LAK on r2SCAN geometries run on a-InGaZnO₄ obtained at a quenching rate of 270 K ps⁻¹, O atom (bonded to 2 In and 2 Zn; 3.07 Å from the defect) at interstitial H (charge -1; as a hydroxyl; nearest metals Zn at 2.2 Å, Zn at 2.3 Å, In at 2.5 Å, In at 2.6 Å and In at 2.7 Å) (remark: such values missed their lab check; a learned potential made the glass; metals trap two of the electrons, and in HSE06 such forms are almost never as stable as charge +1; includes a lasting rearrangement of the glass) finished: ¹⁷O NMR quadrupolar coupling parameter C_Q = -1.95 MHz
LAK on r2SCAN geometries run on amorphous In-Zn oxide (In:Zn = 1:5), O atom (bonded to 2 In and 2 Zn at 1.97 to 2.23 Å), defect-free, quenched sample 1 (remark: such values missed their lab check; a learned potential made the glass) finished: ¹⁷O NMR quadrupolar coupling parameter C_Q = -1.56 MHz
r2SCAN run on amorphous In-Ga-Zn oxide (In:Ga:Zn = 2:1:2), O atom (bonded to 1 In, 1 Ga and 3 Zn at 1.95 to 2.46 Å), defect-free, quenched sample 3 (remark: such values missed their lab check; a learned potential made the glass) finished: ¹⁷O NMR quadrupolar coupling parameter C_Q = 2.61 MHz, EFG tensor asymmetry = 0.82
LAK on r2SCAN geometries run on a-InGaZnO (In:Ga:Zn = 3:1:1), O atom (bonded to 2 In and 1 Ga; 3.98 Å from the defect) at interstitial H (charge -1; as H on metal; nearest metals Zn at 1.7 Å, In at 1.9 Å, In at 3.0 Å, In at 3.3 Å and Ga at 3.4 Å) (remark: such values missed their lab check; a learned potential made the glass; usually not the lowest form at this charge) finished: ¹⁷O NMR quadrupolar coupling parameter C_Q = 4.57 MHz
LAK on r2SCAN geometries run on amorphous In-Ga-Zn oxide (In:Ga:Zn = 5:1:6), O atom (bonded to 3 In and 1 Zn; 3.59 Å from the defect) at interstitial H (charge -1; as a hydroxyl; nearest metals Zn at 2.5 Å, In at 2.6 Å, In at 2.6 Å, Ga at 2.7 Å and Zn at 2.9 Å) (remark: such values missed their lab check; a learned potential made the glass; it may ionize in a larger cell; metals trap two of the electrons, and in HSE06 such forms are almost never as stable as charge +1; the sign means little, as η is near 1) finished: ¹⁷O NMR quadrupolar coupling parameter C_Q = 2.41 MHz
r2SCAN run on amorphous In-Ga oxide (In:Ga = 1:1), O atom (bonded to 2 In and 1 Ga; 2.90 Å from the defect) at an O vacancy (charge 0; the missing O was bonded to 3 Ga; nearest metals Ga at 1.5 Å, Ga at 1.7 Å, Ga at 2.5 Å, In at 3.0 Å and Ga at 3.3 Å) (remark: such values missed their lab check; a learned potential made the glass) finished: ¹⁷O NMR quadrupolar coupling parameter C_Q = 5.57 MHz, EFG tensor asymmetry = 0.35
HSE06 on r2SCAN geometries run on a-InGaZnO (In:Ga:Zn = 2:1:1), O atom (bonded to 1 In, 1 Ga and 2 Zn; 3.67 Å from the defect) at an O vacancy holding one H (charge -1; as H on metal; the missing O was bonded to 1 Ga and 2 Zn; nearest metals Zn at 1.6 Å, Ga at 1.6 Å, Zn at 2.2 Å, Zn at 2.6 Å and In at 3.3 Å) (remark: such values missed their lab check; a learned potential made the glass; the structure isn't a minimum in HSE06; it may ionize in a larger cell; metals trap two of the electrons, and in HSE06 such forms are almost never as stable as charge +1) finished: ¹⁷O NMR quadrupolar coupling parameter C_Q = -3.68 MHz
HSE06 on r2SCAN geometries run on amorphous Ga-Zn oxide (Ga:Zn = 1:2), O atom (bonded to 1 Ga and 2 Zn at 1.81 to 1.95 Å), defect-free, quenched sample 2 (remark: such values missed their lab check; a learned potential made the glass) finished: ¹⁷O NMR quadrupolar coupling parameter C_Q = 4.59 MHz
r2SCAN run on amorphous In-Ga-Zn oxide (In:Ga:Zn = 4:2:3), O atom (bonded to 1 In, 1 Ga and 2 Zn; 2.94 Å from the defect) at an O vacancy holding two H (charge +2; as one H on metal and a hydroxyl; the missing O was bonded to 3 In; nearest metals In at 2.0 Å, In at 2.2 Å, In at 2.2 Å, Ga at 3.0 Å and Zn at 3.1 Å) (remark: such values missed their lab check; a learned potential made the glass) finished: ¹⁷O NMR quadrupolar coupling parameter C_Q = 3.15 MHz, EFG tensor asymmetry = 0.39
HSE06 on r2SCAN geometries run on am-Ga₂O₃, O atom (bonded to 3 Ga; 2.55 Å from the defect) at interstitial H (charge -1; as H on metal; nearest metals Ga at 1.5 Å, Ga at 2.9 Å, Ga at 2.9 Å, Ga at 3.0 Å and Ga at 3.3 Å) (remark: such values missed their lab check; a learned potential made the glass; usually not the lowest form at this charge) finished: ¹⁷O NMR quadrupolar coupling parameter C_Q = 5.83 MHz
r2SCAN run on In-Zn-O in the amorphous phase (In:Zn at. ratio 1:3), O atom (bonded to 3 Zn; 2.98 Å from the defect) at an O vacancy (charge 0; the missing O was bonded to 4 Zn; nearest metals Zn at 1.5 Å, Zn at 1.9 Å, Zn at 2.2 Å, Zn at 2.3 Å and Zn at 3.3 Å) (remark: such values missed their lab check; a learned potential made the glass; includes a lasting rearrangement of the glass) finished: ¹⁷O NMR quadrupolar coupling parameter C_Q = -3.73 MHz, EFG tensor asymmetry = 0.62
LAK on r2SCAN geometries run on In-Ga-O in the amorphous phase (In:Ga at. ratio 1:2), O atom (bonded to 3 Ga at 1.84 to 2.08 Å), quenched, defect-free, sample ID 2 (remark: such values missed their lab check; a learned potential made the glass) finished: ¹⁷O NMR quadrupolar coupling parameter C_Q = 5.33 MHz
r2SCAN run on amorphous In-Zn oxide (In:Zn = 5:1), O atom (bonded to 4 In; 2.96 Å from the defect) at an O vacancy holding one H (charge +1; as H on metal; the missing O was bonded to 3 In; nearest metals In at 2.1 Å, In at 2.3 Å, In at 2.5 Å, In at 3.1 Å and In at 3.2 Å) (remark: such values missed their lab check; a learned potential made the glass) finished: ¹⁷O NMR quadrupolar coupling parameter C_Q = -2.48 MHz, EFG tensor asymmetry = 0.44
HSE06 on r2SCAN geometries run on a-InGaZnO (In:Ga:Zn = 4:1:1), O atom (bonded to 3 In and 1 Zn; 3.02 Å from the defect) at an O vacancy holding one H (charge +1; as H on metal; the missing O was bonded to 3 In and 1 Ga; nearest metals In at 2.2 Å, In at 2.3 Å, Zn at 2.8 Å, In at 2.8 Å and Ga at 3.3 Å) (remark: such values missed their lab check; a learned potential made the glass) finished: ¹⁷O NMR quadrupolar coupling parameter C_Q = 3.22 MHz
r2SCAN run on amorphous In-Ga-Zn oxide (In:Ga:Zn = 10:1:1), O atom (bonded to 4 In at 2.04 to 2.56 Å), defect-free, quenched sample 4 (remark: such values missed their lab check; a learned potential made the glass) finished: ¹⁷O NMR quadrupolar coupling parameter C_Q = 3.98 MHz, EFG tensor asymmetry = 0.33
HSE06 on r2SCAN geometries run on a-InGaZnO (In:Ga:Zn = 1:1:2), O atom (bonded to 1 In and 2 Ga; 2.96 Å from the defect) at interstitial H (charge -1; as a hydroxyl; nearest metals Zn at 2.4 Å, Zn at 2.5 Å, Zn at 2.6 Å, In at 2.8 Å and Zn at 3.1 Å) (remark: such values missed their lab check; a learned potential made the glass; it may ionize in a larger cell; metals trap two of the electrons, and in HSE06 such forms are almost never as stable as charge +1) finished: ¹⁷O NMR quadrupolar coupling parameter C_Q = 5.54 MHz
r2SCAN with semicore states run on In-Zn-O in the amorphous phase (In:Zn at. ratio 1:1), O atom (bonded to 3 In and 1 Zn at 2.03 to 2.23 Å), quenched, defect-free, sample ID 3 (remark: such values missed their lab check; a learned potential made the glass) finished: ¹⁷O NMR quadrupolar coupling parameter C_Q = -2.94 MHz
r2SCAN run on a-InGaZnO (In:Ga:Zn = 1:3:6), O atom (bonded to 1 Ga and 2 Zn; 3.31 Å from the defect) at interstitial H (charge -1; as H on metal; nearest metals Ga at 1.6 Å, Zn at 2.1 Å, In at 2.7 Å, Zn at 3.2 Å and Ga at 3.3 Å) (remark: such values missed their lab check; a learned potential made the glass; usually not the lowest form at this charge; includes a lasting rearrangement of the glass) finished: ¹⁷O NMR quadrupolar coupling parameter C_Q = 3.92 MHz, EFG tensor asymmetry = 0.89
r2SCAN run on a-InGaZnO (In:Ga:Zn = 1:2:1), O atom (bonded to 1 In and 2 Ga; 2.68 Å from the defect) at interstitial H (charge +1; as a hydroxyl; nearest metals Zn at 2.4 Å, In at 2.6 Å, In at 2.6 Å, Ga at 2.9 Å and Ga at 3.0 Å) (remark: such values missed their lab check; a learned potential made the glass) finished: ¹⁷O NMR quadrupolar coupling parameter C_Q = 5.50 MHz, EFG tensor asymmetry = 0.39
LAK on r2SCAN geometries run on In-Ga-O in the amorphous phase (In:Ga at. ratio 2:1), O atom (bonded to 1 In and 2 Ga; 3.04 Å from the defect) at an O vacancy (charge +2; the missing O was bonded to 3 In and 1 Ga; nearest metals Ga at 2.1 Å, In at 2.4 Å, In at 2.6 Å, Ga at 3.2 Å and In at 3.3 Å) (remark: such values missed their lab check; a learned potential made the glass) finished: ¹⁷O NMR quadrupolar coupling parameter C_Q = 3.56 MHz
LAK on r2SCAN geometries run on In-Zn-O in the amorphous phase (In:Zn at. ratio 2:1), O atom (neighbours In at 2.11 Å (which has 6 O), In at 2.20 Å (6 O), In at 2.22 Å (6 O), In at 2.58 Å (4 O); 2.79 Å from the defect) at an O vacancy holding one H (charge +1; as H on metal; the missing O was bonded to 3 In; nearest metals In at 2.0 Å, In at 2.1 Å, In at 2.8 Å, In at 3.3 Å and In at 3.7 Å) (remark: such values missed their lab check; a learned potential made the glass) finished: ¹⁷O NMR quadrupolar coupling parameter C_Q = -1.43 MHz, EFG tensor asymmetry = 0.60
HSE06 on r2SCAN geometries run on amorphous In-Ga-Zn oxide (In:Ga:Zn = 1:3:2), O atom (bonded to 1 In and 3 Ga; 2.74 Å from the defect) at interstitial H (charge -1; as H on metal; nearest metals Ga at 1.6 Å, Zn at 1.8 Å, Ga at 3.0 Å, Ga at 3.3 Å and Zn at 3.4 Å) (remark: such values missed their lab check; a learned potential made the glass; usually not the lowest form at this charge) finished: ¹⁷O NMR quadrupolar coupling parameter C_Q = 1.14 MHz
HSE06 on r2SCAN geometries run on a-InGaZnO (In:Ga:Zn = 1:1:4), O atom (bonded to 1 In, 1 Ga and 1 Zn; 3.27 Å from the defect) at interstitial H (charge +1; as a hydroxyl; nearest metals Zn at 2.3 Å, Zn at 2.4 Å, Zn at 2.4 Å, In at 2.5 Å and Zn at 2.6 Å) (remark: such values missed their lab check; a learned potential made the glass; includes a lasting rearrangement of the glass) finished: ¹⁷O NMR quadrupolar coupling parameter C_Q = 5.71 MHz
HSE06 on r2SCAN geometries run on a-InGaZnO (In:Ga:Zn = 2:2:1), O atom (bonded to 1 In and 2 Ga; 3.80 Å from the defect) at interstitial H (charge -1; as a hydroxyl; nearest metals Ga at 2.3 Å, In at 2.7 Å, Ga at 2.9 Å, In at 2.9 Å and Ga at 2.9 Å) (remark: such values missed their lab check; a learned potential made the glass; metals trap two of the electrons, and in HSE06 such forms are almost never as stable as charge +1) finished: ¹⁷O NMR quadrupolar coupling parameter C_Q = 5.41 MHz